Calculated properties

Q: What does PET-MAD (a learned potential) give for a Σ19(116) grain boundary in W, second form, with B in hole 1 and B in hole 2?
A: The ΔE_seg per defect is -3.43 eV, the GB energy is -0.727 J m⁻² and the volume expansion per unit boundary area is 0.598 Å.

Task: estimate the a tunnelling model on HSE06 with spin–orbit coupling result for a-Ti0.50Si0.50/Si (contact sample 15, dopant: Sb_Si, plane 2, site 1, NN: 4 Si).
Answer: log₁₀[ρc/(Ω cm²)] -9.21